Simulation summary

compound  case  method  remark  result
amorphous-like RuO2 layer on Ru(0001) with 3.8 surface OH per nm² (modelling Ru's native oxide)  reaction O-H* + WF6 → O-WF5* + HF, 1.57 nm² periodic slab model  rev-vdW-DF2//r2SCAN+rVV10  not checked against measurements; its electronic state is in doubt; one patch of a glass that a learned potential made; other bonds change too  reaction energy (from the separated reactants to the adsorbed products) -0.09 eV; reaction energy (from the separated reactants to the separated products) -0.09 eV; desorption energy of the gaseous product 0.00 eV
reaction MoOCl4* + SiCl3* → MoOCl3* + SiCl4* on the Si-terminated Mo3Si(110) surface  -  r2SCAN+rVV10//rev-vdW-DF2  this method puts whole depositions too far uphill  reaction energy (each species adsorbed separately) 0.60 eV